- an O vacancy with added N near the interface of amorphous Al2O3 on amorphous InGaZn4O7, 1.9 Å into the amorphous Al2O3 from interface 1: r²SCAN (remark: one site in one model; a metastable level in HSE06; includes a wider rearrangement of the stack; the same calculation in HSE06 missed its lab check) E(+4/+3) − EV, with EV of amorphous InGaZn₄O₇ 0.98 eV
- O interstitial near the amorphous HfO₂/amorphous InGaZn₄O₇ interface, d = 1.2 Å from interface 1 into a-HfO₂, bonding: 2 O (q = +2), 2 Hf + 1 Zn (q = -2): HISS (remark: one site in one model; the glass itself may hold the carrier; includes a wider rearrangement of the stack; the defect moves or rebonds away from this site; the same calculation in HSE06 missed its lab check) E(0/-2) − EV, with EV of amorphous InGaZn₄O₇ 2.54 eV